Calculated properties

Within r²SCAN-D4//ωB97X-D3(BJ), gaseous Mo(OH)2 (name: dihydroxomolybdenum) (remark: not checked against measurements) is found to have an ionization energy without geometry relaxation of 7.99 eV, an AIE of 7.02 eV, a vertical electron affinity of 0.43 eV, an EA_adiab of 0.52 eV and an anion vertical electron detachment energy (VEDE) of 0.60 eV.